crystal; symmetry; system; theory; result
Au₇Co; Fm3̄m, #225; cell parameters taken from Ir₇Co; DFT-r2SCAN; "mean nearest-neighbour (NN) spacing 2.701 Å; mean Au-site bond distance (CN = 12) 2.701 Å"
ordered ZrS₀.₅Se₁.₅; P1̄, #2; -; rev-vdW-DF2; mean atomic volume 25.3 Å^3/atom